Computed values

At the GGA-PBEsol level, MnAl (P4/mmm) (at a pressure of 10 GPa) (remark: without LO-TO splitting) shows a highest-frequency Γ mode without LO–TO splitting of 382 cm^-1.